Relaxed structures from a DFT study of these cases:
- an O vacancy with added NH near the interface of monoclinic HfO2(001) on amorphous SiO2
- an O vacancy near the interface of monoclinic HfO2(001) on amorphous SiO2

They can include metastable forms and reference structures, such as a clean host or a free molecule. Learned potentials proposed many of the starting structures, and made any amorphous part.

A periodic cell (HHf50NO177Si39, charge -2), relaxed in r2SCAN:
268
Lattice="11.4649 0 0 0.1224 11.5557 0 0 0 26.6217" pbc="T T T"
O 10.498 1.848 0.113
O 0.533 4.096 0.062
O 2.876 8.654 0.105
O 7.934 8.843 0.12
O 3.452 11.33 0.09
O 1.157 6.748 0.197
O 6.161 4.177 0.298
O 2.771 2.308 0.505
O 9.648 5.315 0.535
O 0.584 9.331 0.52
O 7.451 0.262 0.628
Hf 5.675 11.417 0.719
O 5.441 7.027 0.785
Hf 3.529 6.793 0.995
Hf 9.992 9.033 0.997
Hf 0.78 2.249 1.241
Hf 7.761 4.506 1.253
Hf 9.121 0.801 1.42
Hf 4.738 3.206 1.398
Hf 0.138 5.602 1.602
Hf 2.412 10.113 1.571
O 3.614 4.899 1.746
Hf 6.821 7.996 1.702
O 1.203 0.335 1.781
O 8.316 2.702 1.801
O 5.864 9.742 1.897
O 10.634 7.372 2.002
O 5.48 1.455 2.357
O 10.135 10.702 2.4
O 0.92 3.789 2.55
O 7.753 6.178 2.469
O 3.301 8.375 2.578
O 10.819 1.761 2.745
O 8.618 8.684 2.729
O 6.298 4.031 2.819
O 1.707 6.296 2.802
O 3.873 10.983 2.775
O 3.552 2.866 3.231
O 10.346 5.142 3.241
O 8.152 0.579 3.292
O 1.254 9.755 3.274
O 5.902 7.602 3.515
Hf 0.22 0.024 3.675
Hf 7.154 2.317 3.707
Hf 2.628 4.634 3.716
Hf 9.505 6.996 3.737
Hf 4.846 9.372 3.776
Hf 3.982 1.069 4.051
Hf 8.673 10.318 4.124
Hf 10.873 3.372 4.179
Hf 6.331 5.701 4.198
Hf 1.787 7.953 4.157
O 1.948 0.779 4.425
O 8.865 3.066 4.493
O 4.332 5.412 4.462
O 6.662 10.053 4.459
O 11.242 7.584 4.562
O 5.877 1.337 5.028
O 10.563 10.576 5.048
O 1.328 3.657 5.1
O 8.24 5.951 5.121
O 3.661 8.274 5.166
O 11.166 1.491 5.336
O 6.615 3.8 5.378
O 2.076 6.104 5.404
O 8.965 8.412 5.373
O 4.387 10.751 5.359
O 3.603 2.06 5.897
O 1.376 9.006 5.925
O 8.294 11.301 5.938
O 10.51 4.394 5.963
O 5.969 6.595 6.061
Hf 1.601 1.743 6.319
Hf 6.291 10.967 6.331
Hf 8.488 4.068 6.369
Hf 3.935 6.37 6.398
Hf 10.86 8.648 6.371
Hf 9.925 0.434 6.741
Hf 5.326 2.76 6.732
Hf 0.787 5.083 6.813
Hf 7.714 7.363 6.821
Hf 3.116 9.678 6.788
O 8.963 2.242 7.104
O 4.372 4.538 7.116
O 6.726 9.133 7.1
O 2.186 11.484 7.107
O 11.338 6.883 7.221
O 6.22 1.057 7.646
O 1.666 3.359 7.702
O 10.903 10.295 7.652
O 8.595 5.653 7.775
O 4.017 7.971 7.758
O 0.117 1.296 7.937
O 7.018 3.638 7.985
O 2.466 5.924 8.03
O 9.365 8.206 8.026
O 4.8 10.522 7.952
O 8.841 0.106 8.525
O 4.277 2.432 8.526
O 2.027 9.321 8.53
O 11.179 4.742 8.609
O 6.7 7.051 8.681
Hf 7.91 1.896 8.921
Hf 3.337 4.218 8.996
Hf 5.669 8.815 8.988
Hf 1.114 11.14 8.975
Hf 10.252 6.529 9.085
Hf 4.712 0.611 9.328
Hf 0.192 2.907 9.389
Hf 9.386 9.858 9.384
Hf 7.118 5.215 9.463
Hf 2.53 7.572 9.487
O 7.398 9.537 9.737
O 2.746 0.198 9.764
O 9.627 2.529 9.8
O 5.109 4.91 9.827
O 0.561 7.099 9.906
O 6.607 0.849 10.237
O 11.275 10.063 10.188
O 2.044 3.223 10.296
O 4.483 7.688 10.34
O 8.985 5.404 10.426
O 0.39 1.12 10.501
O 7.338 3.31 10.536
O 2.845 5.625 10.632
O 5.131 10.24 10.557
O 9.723 7.9 10.71
O 4.321 1.636 11.06
O 2.164 8.805 11.13
O 9.05 10.935 11.146
O 11.263 3.899 11.253
O 6.734 6.122 11.49
Hf 9.231 3.59 11.597
Hf 4.722 5.958 11.614
H 1.466 10.963 11.566
Hf 2.32 1.059 11.684
Hf 0.138 8.241 11.708
Hf 7.106 10.43 11.652
Hf 6.116 2.187 11.815
Hf 10.907 11.481 11.856
Hf 1.581 4.574 12.024
Hf 3.821 9.629 12.015
Hf 8.462 6.98 12.345
O 5.022 3.92 12.421
O 7.672 8.731 12.358
O 1.461 6.874 12.579
O 7.247 0.651 12.797
O 9.668 1.646 12.75
O 2.551 2.907 12.844
O 11.005 9.766 12.764
N 3.432 11.374 12.921
O 7.637 3.054 13.043
O 4.005 7.77 12.987
O 9.377 4.894 13.105
O 5.623 10.32 13.143
O 3.319 5.43 13.244
O 10.499 7.03 13.16
O 0.658 0.735 13.299
Si 4.031 3.146 13.496
O 4.884 1.726 13.585
Si 8.269 1.661 13.596
Si 2.736 6.911 13.567
O 0.511 4.753 13.672
Si 10.618 5.549 13.93
Si 4.836 11.478 14.067
O 8.066 6.884 14.34
O 1.6 9.803 14.311
Si 0.895 11.298 14.552
O 3.903 3.629 15
O 2.307 7.371 15.068
O 5.943 0.29 15.197
O 8.172 1.565 15.214
O 10.854 11.012 15.16
O 4.048 10.68 15.315
O 10.422 5.373 15.54
Si 1.552 8.729 15.537
O 8.906 9.122 15.516
Si 8.194 7.656 15.722
O 1.66 0.362 15.777
O 11.444 8.517 15.839
Si 10.334 9.707 15.973
Si 6.776 1.3 16.073
O 5.998 2.719 16.381
Si 4.594 3.524 16.433
O 6.733 7.821 16.385
Si 2.938 10.942 16.411
O 2.269 9.486 16.794
O 4.766 5.068 16.88
O 9.007 6.91 16.954
Si 10.226 5.862 17.056
O 3.491 2.807 17.371
O 10.242 10.142 17.519
O 7.12 0.692 17.553
O 0.111 6.579 17.599
O 4.532 7.646 17.646
O 3.369 0.148 17.73
Si 6.036 8.267 17.749
O 6.225 9.851 17.874
Si 4.157 6.095 17.962
O 2.573 5.949 18.139
O 9.97 4.693 18.207
Si 3.04 1.614 18.337
Si 6.97 11.067 18.63
O 1.46 1.699 18.66
Si 1.162 6.348 18.788
Si 10.017 10.531 19.045
O 6.625 7.652 19.154
O 4.887 5.671 19.345
O 8.414 10.678 19.301
O 10.7 0.336 19.379
O 3.928 1.788 19.673
Si 10.664 4.359 19.662
O 0.615 5.146 19.725
O 1.29 7.687 19.667
Si 0.332 1.442 19.791
O 5.924 11.44 19.812
O 10.948 2.801 19.943
O 10.687 9.375 19.982
Si 6.106 6.43 20.069
O 7.343 5.437 20.328
O 1.777 10.111 20.44
Si 0.684 8.904 20.51
Si 4.782 0.819 20.633
O 9.762 4.841 20.926
O 1.124 0.989 21.16
O 3.641 0.004 21.498
O 5.784 1.733 21.504
O 5.487 6.851 21.522
Si 2.161 11.243 21.548
Si 8.299 5.004 21.555
O 5.201 4.218 22.006
O 0.541 8.474 22.072
O 7.722 3.585 22.151
Si 6.214 3.006 22.373
Si 5.03 5.723 22.592
O 8.278 6.183 22.695
O 1.702 10.626 23.002
O 3.539 5.867 23.133
Si 0.742 9.349 23.415
O 6.045 2.474 23.902
O 5.997 5.833 23.886
Si 7.391 6.61 24.006
O 10.769 9.83 23.954
O 10.113 0.715 24.339
O 7.11 8.174 24.264
O 11.242 2.99 24.426
O 1.705 4.692 24.368
O 8.271 10.416 24.506
O 3.523 1.441 24.591
Si 3.213 5.196 24.585
O 1.343 8.436 24.604
O 10.707 5.509 24.762
Si 9.798 10.776 24.814
Si 4.799 2.44 24.912
O 4.137 3.903 24.931
Si 0.33 4.368 25.078
Si 11.091 1.614 25.216
O 8.15 6.033 25.318
Si 7.264 9.421 25.314
O 1.122 1.051 25.654
O 3.443 6.234 25.739
O 5.934 10.209 25.73
Si 9.692 6.232 25.79
Si 2.752 1.096 25.982
O 10.137 7.745 26
Si 1.377 8.236 26.206
O 5.215 1.844 26.376
O 9.97 10.776 26.427

A periodic cell (HHf50NO177Si39), relaxed in r2SCAN:
268
Lattice="11.4649 0 0 0.1224 11.5557 0 0 0 26.6217" pbc="T T T"
O 10.496 1.842 0.113
O 0.534 4.086 0.059
O 2.887 8.645 0.096
O 7.942 8.842 0.116
O 3.449 11.323 0.09
O 1.174 6.74 0.205
O 6.161 4.162 0.301
O 2.781 2.3 0.511
O 9.653 5.308 0.538
O 0.595 9.321 0.514
O 7.455 0.26 0.629
Hf 5.681 11.408 0.691
O 5.466 7.012 0.768
Hf 3.553 6.785 0.962
Hf 10.004 9.024 0.98
Hf 0.786 2.242 1.227
Hf 7.766 4.5 1.242
Hf 9.129 0.792 1.406
Hf 4.733 3.195 1.381
Hf 0.144 5.592 1.588
Hf 2.416 10.104 1.553
Hf 6.835 7.993 1.683
O 1.204 0.324 1.784
O 8.321 2.698 1.812
O 3.622 4.902 1.755
O 5.866 9.732 1.892
O 10.647 7.365 2.009
O 5.485 1.457 2.363
O 10.143 10.698 2.407
O 0.926 3.783 2.548
O 7.764 6.172 2.47
O 3.306 8.366 2.573
O 8.628 8.678 2.726
O 10.829 1.756 2.753
O 6.307 4.032 2.825
O 1.698 6.285 2.821
O 3.874 10.977 2.773
O 3.55 2.857 3.227
O 10.347 5.128 3.243
O 8.155 0.57 3.289
O 1.26 9.743 3.275
O 5.907 7.591 3.507
Hf 0.232 0.013 3.662
Hf 7.162 2.309 3.689
Hf 2.638 4.627 3.7
Hf 9.514 6.983 3.716
Hf 4.855 9.362 3.75
Hf 3.992 1.064 4.027
Hf 1.794 7.944 4.135
Hf 8.689 10.313 4.099
Hf 10.88 3.365 4.163
Hf 6.337 5.697 4.178
O 1.957 0.78 4.428
O 8.875 3.048 4.513
O 4.34 5.401 4.478
O 6.675 10.048 4.453
O 11.25 7.567 4.572
O 5.883 1.325 5.032
O 1.331 3.647 5.105
O 8.244 5.938 5.125
O 10.57 10.562 5.054
O 3.67 8.258 5.165
O 4.392 10.736 5.35
O 11.177 1.482 5.354
O 6.621 3.791 5.388
O 2.083 6.092 5.422
O 8.972 8.399 5.372
O 3.615 2.066 5.895
O 1.387 9.001 5.924
O 8.305 11.315 5.928
O 10.521 4.395 5.973
O 5.98 6.594 6.061
Hf 1.619 1.749 6.298
Hf 10.874 8.634 6.346
Hf 6.305 10.974 6.293
Hf 8.501 4.065 6.356
Hf 3.95 6.369 6.383
Hf 9.929 0.427 6.719
Hf 5.337 2.757 6.714
Hf 0.796 5.077 6.792
Hf 7.729 7.351 6.79
Hf 3.134 9.665 6.751
O 9.005 2.253 7.142
O 4.381 4.539 7.139
O 6.738 9.129 7.086
O 2.205 11.478 7.096
O 11.348 6.872 7.242
O 6.234 1.062 7.649
O 1.674 3.37 7.714
O 10.916 10.289 7.655
O 8.61 5.66 7.784
O 4.031 7.972 7.769
O 4.812 10.529 7.931
O 0.135 1.294 7.974
O 7.038 3.635 7.997
O 9.379 8.204 8.022
O 2.476 5.945 8.052
O 8.846 0.093 8.511
O 4.271 2.421 8.53
O 2.03 9.304 8.518
O 11.194 4.727 8.646
O 6.694 7.042 8.681
Hf 7.936 1.886 8.911
Hf 5.709 8.819 8.931
Hf 1.127 11.121 8.908
Hf 3.345 4.22 8.974
Hf 10.267 6.536 9.077
Hf 4.731 0.602 9.281
Hf 9.414 9.844 9.349
Hf 0.185 2.903 9.387
Hf 7.133 5.216 9.444
Hf 2.529 7.576 9.466
O 7.432 9.541 9.705
O 2.753 0.152 9.795
O 5.12 4.899 9.847
O 9.666 2.431 9.888
O 0.576 7.149 9.926
O 6.593 0.863 10.231
O 11.294 10.137 10.216
O 2.055 3.169 10.305
O 8.998 5.402 10.425
O 4.458 7.758 10.396
O 7.365 3.309 10.538
O 5.191 10.244 10.503
O 0.512 1.003 10.578
O 2.857 5.61 10.629
O 9.737 7.932 10.703
O 4.324 1.633 11.054
O 8.999 10.991 11.099
O 2.16 8.973 11.169
O 11.278 3.868 11.274
O 6.737 6.123 11.506
Hf 2.366 1.224 11.565
Hf 9.233 3.625 11.61
Hf 4.737 5.91 11.632
Hf 7.106 10.457 11.607
Hf 0.134 8.301 11.712
Hf 10.635 0.007 11.833
Hf 6.141 2.205 11.801
Hf 3.967 9.453 11.898
Hf 1.572 4.614 12.024
O 7.633 8.754 12.329
Hf 8.456 7.012 12.359
O 5.021 3.9 12.461
O 1.498 6.92 12.524
O 10.956 9.858 12.718
O 7.238 0.681 12.796
O 9.659 1.656 12.826
O 2.55 2.921 12.826
N 3.37 11.308 12.785
O 4.042 7.723 13.004
O 7.628 3.078 13.05
O 9.397 4.933 13.105
O 5.593 10.367 13.091
O 0.719 0.613 13.171
O 10.514 7.084 13.16
O 3.296 5.418 13.26
H 2.625 10.889 13.328
Si 4.016 3.134 13.525
O 4.819 1.671 13.566
Si 8.238 1.687 13.64
Si 2.727 6.908 13.573
O 0.527 4.829 13.667
Si 10.622 5.605 13.946
Si 4.862 11.51 14.057
O 8.075 6.92 14.333
O 1.509 9.832 14.297
Si 0.761 11.311 14.541
O 3.845 3.565 15.027
O 2.262 7.413 15.043
O 10.723 11.053 15.106
O 5.943 0.261 15.2
O 8.123 1.591 15.246
O 3.929 10.796 15.212
O 10.428 5.414 15.543
Si 1.505 8.761 15.542
O 8.848 9.148 15.547
O 1.535 0.393 15.745
Si 8.168 7.664 15.743
O 11.398 8.585 15.851
Si 10.263 9.756 15.997
Si 6.736 1.289 16.113
O 5.929 2.692 16.392
O 6.697 7.795 16.377
Si 2.863 11.022 16.373
Si 4.548 3.536 16.468
O 4.739 5.097 16.827
O 2.26 9.542 16.753
O 8.998 6.922 16.956
Si 10.228 5.886 17.075
O 3.441 2.884 17.441
O 10.226 10.249 17.515
O 3.353 0.227 17.648
O 7.085 0.684 17.579
O 0.11 6.619 17.598
O 4.508 7.657 17.644
Si 6.019 8.259 17.753
O 6.225 9.842 17.854
Si 4.145 6.101 17.95
O 2.563 5.954 18.12
O 9.979 4.712 18.208
Si 3.014 1.647 18.366
O 1.437 1.672 18.687
Si 6.948 11.046 18.654
Si 1.165 6.371 18.79
O 6.616 7.641 19.146
Si 10.001 10.553 19.072
O 4.899 5.647 19.306
O 8.394 10.666 19.316
O 10.667 0.353 19.449
O 3.924 1.763 19.683
Si 10.668 4.38 19.672
O 0.614 5.174 19.725
O 1.317 7.716 19.655
Si 0.316 1.452 19.838
O 5.886 11.394 19.823
O 10.689 9.365 19.945
O 10.954 2.825 19.955
Si 6.104 6.41 20.057
O 7.344 5.427 20.322
O 1.76 10.142 20.448
Si 0.685 8.918 20.504
Si 4.775 0.799 20.655
O 9.766 4.863 20.928
O 1.117 1.01 21.202
O 3.631 0.009 21.531
O 5.801 1.713 21.494
O 5.47 6.829 21.502
Si 8.299 5 21.554
Si 2.149 11.255 21.576
O 5.208 4.197 21.998
O 7.732 3.575 22.145
O 0.53 8.48 22.061
Si 6.227 2.99 22.363
Si 5.028 5.704 22.579
O 8.273 6.175 22.698
O 1.69 10.622 23.022
O 3.535 5.837 23.119
Si 0.737 9.336 23.415
O 6.051 2.458 23.894
O 5.988 5.826 23.879
Si 7.384 6.596 24.004
O 10.766 9.805 23.972
O 10.121 0.701 24.337
O 7.112 8.162 24.265
O 11.23 2.985 24.423
O 1.709 4.671 24.37
O 8.271 10.415 24.508
O 3.525 1.428 24.587
Si 3.218 5.173 24.571
O 1.343 8.412 24.596
O 10.711 5.505 24.762
Si 9.799 10.767 24.812
Si 4.805 2.424 24.899
O 4.143 3.887 24.941
Si 0.33 4.358 25.07
Si 11.089 1.61 25.211
O 8.144 6.022 25.324
Si 7.269 9.41 25.303
O 1.123 1.064 25.672
O 3.451 6.218 25.724
O 5.937 10.195 25.728
Si 9.689 6.219 25.785
Si 2.756 1.092 25.977
O 10.142 7.73 26.01
Si 1.387 8.223 26.195
O 5.218 1.826 26.37
O 9.971 10.773 26.432

A periodic cell (HHf50NO177Si39, charge +3, net moment 1 μB), relaxed in r2SCAN:
268
Lattice="11.4649 0 0 0.1224 11.5557 0 0 0 26.6217" pbc="T T T"
O 0.54 4.087 0.044
O 10.503 1.831 0.096
O 2.881 8.652 0.1
O 7.937 8.834 0.117
O 3.465 11.329 0.092
O 1.187 6.747 0.195
O 6.139 4.141 0.27
O 2.788 2.289 0.52
O 9.649 5.28 0.541
O 0.577 9.319 0.484
O 7.437 0.281 0.622
Hf 5.638 11.392 0.706
O 5.418 6.97 0.787
Hf 3.492 6.782 1.01
Hf 9.991 8.999 0.973
Hf 0.785 2.232 1.209
Hf 7.76 4.487 1.219
Hf 9.155 0.775 1.395
Hf 4.699 3.179 1.395
Hf 2.398 10.102 1.55
Hf 0.127 5.571 1.575
Hf 6.817 7.967 1.663
O 1.191 0.313 1.782
O 8.288 2.67 1.771
O 3.6 4.881 1.755
O 5.854 9.709 1.885
O 10.648 7.352 2.01
O 5.47 1.433 2.366
O 7.749 6.149 2.45
O 10.134 10.677 2.41
O 0.91 3.769 2.541
O 3.289 8.354 2.575
O 10.803 1.74 2.731
O 8.606 8.655 2.719
O 6.293 4.013 2.802
O 1.702 6.277 2.798
O 3.869 10.96 2.766
O 3.54 2.838 3.236
O 10.333 5.11 3.229
O 8.144 0.552 3.276
O 1.242 9.728 3.27
O 5.896 7.572 3.496
Hf 7.134 2.279 3.676
Hf 2.615 4.607 3.696
Hf 9.497 6.963 3.704
Hf 4.842 9.339 3.747
Hf 0.331 11.55 3.656
Hf 3.968 1.038 4.034
Hf 10.858 3.343 4.146
Hf 1.77 7.929 4.132
Hf 8.668 10.295 4.093
Hf 6.318 5.674 4.158
O 1.936 0.76 4.427
O 8.849 3.034 4.49
O 4.319 5.383 4.472
O 6.655 10.031 4.454
O 11.231 7.542 4.577
O 5.862 1.303 5.038
O 1.306 3.623 5.099
O 8.218 5.918 5.108
O 10.551 10.538 5.068
O 3.648 8.236 5.166
O 11.145 1.46 5.34
O 6.591 3.768 5.376
O 2.06 6.069 5.412
O 8.95 8.378 5.369
O 4.368 10.711 5.353
O 3.59 2.038 5.909
O 1.365 8.979 5.93
O 8.28 11.298 5.929
O 10.494 4.38 5.956
O 5.957 6.578 6.051
Hf 1.589 1.729 6.285
Hf 8.476 4.047 6.329
Hf 10.85 8.619 6.337
Hf 6.282 10.96 6.288
Hf 3.933 6.349 6.363
Hf 9.903 0.409 6.715
Hf 5.315 2.736 6.709
Hf 3.112 9.644 6.748
Hf 0.766 5.063 6.768
Hf 7.701 7.337 6.767
O 8.976 2.232 7.139
O 4.359 4.52 7.142
O 6.71 9.115 7.092
O 2.158 11.444 7.089
O 11.326 6.863 7.25
O 6.207 1.042 7.667
O 1.637 3.36 7.709
O 10.893 10.263 7.695
O 8.58 5.651 7.761
O 4.008 7.947 7.779
O 4.779 10.514 7.944
O 0.102 1.28 7.955
O 7.013 3.62 7.984
O 2.446 5.92 8.047
O 9.346 8.198 8.028
O 8.832 0.071 8.529
O 4.251 2.401 8.547
O 2.006 9.279 8.541
O 11.136 4.716 8.618
O 6.669 7.026 8.681
Hf 7.898 1.861 8.895
Hf 5.695 8.802 8.921
Hf 1.084 11.089 8.883
Hf 3.319 4.199 8.956
Hf 10.213 6.515 9.046
Hf 4.692 0.579 9.288
Hf 0.118 2.907 9.339
Hf 7.094 5.192 9.41
Hf 2.527 7.526 9.435
Hf 9.405 9.818 9.366
O 7.42 9.54 9.718
O 2.687 0.205 9.753
O 9.618 2.42 9.892
O 5.094 4.863 9.855
O 0.545 7.089 9.953
O 6.56 0.83 10.262
O 2.001 3.15 10.291
O 11.299 10.11 10.32
O 8.951 5.377 10.387
O 4.441 7.71 10.404
O 0.405 1.023 10.534
O 7.313 3.287 10.531
O 5.156 10.187 10.518
O 2.836 5.572 10.643
O 9.708 7.908 10.713
O 4.281 1.596 11.092
O 8.966 11.012 11.116
O 2.162 8.838 11.178
O 11.24 3.853 11.257
Hf 2.257 1.34 11.464
O 6.71 6.109 11.53
Hf 9.189 3.659 11.58
Hf 7.06 10.478 11.582
Hf 4.722 5.826 11.65
Hf 0.156 8.19 11.666
Hf 10.577 0.09 11.808
Hf 6.121 2.189 11.804
Hf 3.984 9.254 11.903
Hf 1.524 4.601 12.041
N 3.054 11.09 12.337
Hf 8.398 7.024 12.376
O 7.539 8.787 12.369
O 4.998 3.848 12.498
O 1.498 6.846 12.565
O 10.733 9.777 12.733
O 9.651 1.647 12.847
O 7.209 0.664 12.89
O 2.518 2.886 12.854
O 7.618 3.071 13.036
O 4.069 7.576 13.042
O 0.743 0.546 13.084
O 9.343 4.986 13.07
O 5.413 10.528 13.059
O 10.515 7.106 13.166
O 3.252 5.307 13.314
H 10.166 9.57 13.488
O 4.802 1.622 13.597
Si 3.973 3.12 13.575
Si 2.722 6.811 13.631
Si 8.236 1.711 13.678
O 0.45 4.791 13.657
Si 10.572 5.609 13.955
Si 5.05 0.079 14.241
O 1.552 9.802 14.223
O 8.097 6.957 14.345
Si 0.84 11.288 14.489
O 10.778 11.035 15.013
O 3.864 11.12 14.989
O 3.832 3.461 15.097
O 2.288 7.404 15.068
O 8.178 1.676 15.29
O 6.13 0.226 15.408
O 9.026 9.14 15.447
O 10.383 5.415 15.543
Si 1.628 8.81 15.545
O 1.501 0.418 15.727
Si 8.254 7.708 15.755
O 0.092 8.72 16.015
Si 10.354 9.825 16.052
Si 6.868 1.383 16.27
Si 2.929 11.17 16.303
O 5.971 2.733 16.424
O 6.802 7.932 16.387
Si 4.586 3.592 16.517
O 2.513 9.626 16.635
O 4.775 5.176 16.734
O 9.08 6.988 16.971
Si 10.274 5.899 17.091
O 3.472 0.382 17.529
O 0.202 6.587 17.537
O 10.161 10.415 17.505
O 3.528 3.022 17.58
O 4.603 7.723 17.62
O 7.187 0.795 17.732
Si 6.103 8.344 17.777
Si 4.231 6.165 17.912
O 6.312 9.933 17.872
O 2.653 6.016 18.114
O 10.013 4.754 18.24
Si 3.089 1.714 18.405
O 1.51 1.662 18.696
Si 1.236 6.402 18.765
Si 7.014 11.095 18.754
Si 10.041 10.624 19.105
O 5.026 5.668 19.226
O 6.684 7.712 19.165
O 8.448 10.706 19.416
O 10.725 0.404 19.484
O 1.368 7.768 19.601
O 3.978 1.733 19.729
Si 10.731 4.426 19.698
O 0.673 5.231 19.722
Si 0.387 1.492 19.863
O 10.755 9.392 19.877
O 5.924 11.378 19.905
O 11.046 2.875 19.96
Si 6.175 6.451 20.044
O 7.421 5.487 20.336
Si 0.736 8.95 20.476
O 1.807 10.177 20.459
Si 4.814 0.79 20.731
O 9.829 4.886 20.963
O 1.18 1.049 21.228
O 5.478 6.836 21.472
O 3.668 0.014 21.607
O 5.844 1.712 21.555
Si 8.354 5.029 21.571
Si 2.183 11.276 21.606
O 5.223 4.204 21.98
O 0.539 8.503 22.029
O 7.763 3.608 22.149
Si 6.262 3.021 22.374
Si 5.038 5.712 22.549
O 8.31 6.185 22.738
O 1.685 10.636 23.039
O 3.549 5.851 23.11
Si 0.744 9.336 23.396
O 6.082 2.533 23.926
O 5.984 5.826 23.864
Si 7.38 6.587 24.013
O 10.777 9.775 23.999
O 10.138 0.683 24.328
O 7.098 8.152 24.28
O 11.255 2.973 24.403
O 1.691 4.715 24.351
Si 3.206 5.185 24.546
O 8.272 10.406 24.499
O 3.562 1.442 24.599
O 1.358 8.397 24.57
O 10.679 5.48 24.756
Si 9.801 10.756 24.798
Si 4.827 2.462 24.905
O 4.115 3.907 24.969
Si 0.321 4.355 25.05
Si 11.103 1.601 25.19
Si 7.274 9.404 25.294
O 8.108 6.012 25.363
O 1.138 1.063 25.673
O 3.403 6.226 25.735
O 5.956 10.211 25.744
Si 9.666 6.192 25.782
Si 2.768 1.094 25.968
O 10.131 7.699 26.021
Si 1.391 8.233 26.164
O 5.234 1.85 26.384
O 9.929 10.774 26.439
